Calculated properties

Within GGA-PBEsol, the (10-10) surface of NiIn6Bi2 (P-62m) (13.8 Å film) is found to have an E<sub>surf</sub> of 0.42 J m⁻².